Calculated properties

PBEsol run on Ag₅Al₄ [No. 71], +1.2% isotropic strain within the (010) plane finished: V/N = 16.2 Å³/atom